Calculated properties

- silicon, Te on a lattice site (TeSi), charge +1, spin 1/2, about Td symmetry, nucleus: Si with 4 Si at 2.35 to 2.36 Å, 3.64 Å from the atom with the most spin, mean of 12 alike: DFT-HSE06 (remark: probably depends on the cell's size; sensitive to the k-mesh; the isotropic part lacks core polarization) ²⁹Si isotropic hyperfine coupling constant -5.80 MHz, b(²⁹Si) (A∥ = a + 2b) -0.29 MHz